Simulation summary

Calculations on wurtzite GaAs in P6₃mc ((0001) plane strained biaxially by -1.2%) with PBE+D3(BJ) yield an E(ε) − E(0) of 3.483 meV/atom and an average of the two in-plane principal stresses (tension taken as positive) of -2.048 GPa.

Calculations on TiVO4 in I-4m2 (-2.4% uniaxial strain along [001]) with MACE-MPA-0 (machine-learned potential) yield an E(ε) − E(0) of 2.270 meV/atom and a uniaxial stress (+ tensile, − compressive) of -2.619 GPa.

Calculations on monoclinic Fe₅Ni₃ in C2 (uniaxially strained by -1.5% along [010]) with PET-OMat-S (machine-learned potential) yield an E(ε) − E(0) of 1.086 meV/atom and a uniaxial stress (+ tensile, − compressive) of -2.053 GPa.

Calculations on monoclinic ordered NbAs₀.₅P₀.₅ in Cc ((001) plane strained biaxially by -1.6%) with DFT-PBEsol yield an E(ε) − E(0) of 9.359 meV/atom and an average of the two in-plane principal stresses (tension taken as positive) of -5.662 GPa.

Calculations on monoclinic In₂AlGaAs₄ in Pm ((010) plane strained biaxially by +1.5%) with PET-OMat-S (machine-learned potential) yield an E(ε) − E(0) of 4.111 meV/atom and an average of the two in-plane principal stresses (tension taken as positive) of 1.621 GPa.

With GFN1-xTB (tight binding), we obtain for SiSn in Pmma (-1% uniaxial strain along [010]) an E(ε) − E(0) of 0.542 meV/atom and a uniaxial stress (+ tensile, − compressive) of -0.633 GPa.

Calculations on orthorhombic ordered InP₀.₅As₀.₅ in Pmm2 (+4.5% (001) biaxial strain, out-of-plane dimension fixed) with PET-OMAD-S (machine-learned potential) yield an E(ε) − E(0) of 39.30 meV/atom and an average of the two in-plane principal stresses (tension taken as positive) of 4.744 GPa.

Calculations on rhombohedral ordered Cd₀.₅Zn₀.₅S in R3m ((0001) plane strained biaxially by -3%) with AM05 yield an E(ε) − E(0) of 15.14 meV/atom and an average of the two in-plane principal stresses (tension taken as positive) of -3.673 GPa.

Calculations on tetragonal SrAl₄ in I4/mmm (uniaxial [001] strain of +3%, laterally clamped) with revPBE+D3(BJ) yield an E(ε) − E(0) of 7.849 meV/atom and a uniaxial stress (+ tensile, − compressive) of 3.755 GPa.

Calculations on rhombohedral In₅Al₂P₂As₅ in R3m (uniaxially strained by +2% along [0001]) with MACE-MPA-0 (machine-learned potential) yield an E(ε) − E(0) of 3.072 meV/atom and a uniaxial stress (+ tensile, − compressive) of 1.828 GPa.

Calculations on In4TeSeS2 in P3m1 (+1% biaxial strain in the (0001) plane) with MACE-MPA-0+D3(BJ) (machine-learned potential) yield an E(ε) − E(0) of 1.411 meV/atom and an average of the two in-plane principal stresses (tension taken as positive) of 0.740 GPa.

With PET-OMat-S (machine-learned potential), we obtain for a free-standing 2D crystal of WMoS₂Se₂ (ε_biax = +1.6% in plane) an E(ε) − E(0) of 6.671 meV/atom and an average in-plane stress σ_2D (+ tensile, − compressive) of 2.134 N/m.

With MACE-MPA-0 (machine-learned potential), we obtain for rhombohedral GeSb₂Te₄ in R3̄m ((0001) plane strained biaxially by -1%) an E(ε) − E(0) of 0.795 meV/atom and an average of the two in-plane principal stresses (tension taken as positive) of -0.419 GPa.

With MACE-MPA-0 (machine-learned potential), we obtain for a free-standing 2D crystal of NbS₂ (ε_biax = +3% in plane) an E(ε) − E(0) of 16.54 meV/atom and an average in-plane stress σ_2D (+ tensile, − compressive) of 2.683 N/m.

With PET-OMat-S (machine-learned potential), we obtain for orthorhombic ordered Mg₀.₅Zn₀.₅O in Pmmn ((010) plane strained biaxially by +1%) an E(ε) − E(0) of 1.387 meV/atom and an average of the two in-plane principal stresses (tension taken as positive) of 2.170 GPa.

Calculations on tetragonal ordered HgS₀.₅Se₀.₅ in P4̄m2 (uniaxially strained by +1% along [001]) with DFT-PBE yield an E(ε) − E(0) of 0.174 meV/atom and a uniaxial stress (+ tensile, − compressive) of 0.228 GPa.